At the DFT-PBEsol level, Ca4Ag2BiSbS8 (space group C2/m) shows a V/N of 21.9 Å³ per atom.
At the MACE-MPA-0 (machine-learned potential) level, the neutral O vacancy (site 4 of 5) in Cs<sub>2</sub>Al<sub>2</sub>P<sub>2</sub>O<sub>9</sub> (space group P-1) (45-atom cell, μ<sub>i</sub> = μ<sub>i</sub>(pure element)) shows an E<sub>f</sub> of 4.29 eV.